Computed values

Compound & Symmetry & Case & Method & Result \\
\hline
Ag & Fm-3m & - & LDA+SOC & density of electronic states g(E) within roughly 0.2 eV on either side of the Fermi level 0.272 states/eV per atom; avg. Fermi velocity v$_F$ 14.07 10⁵ m/s \\
MgAl$_2$CSi & No. 156 & at 3 gigapascals & GGA-PBEsol & density of electronic states g(E) within roughly 0.2 eV on either side of the Fermi level 0.169 states/eV per atom \\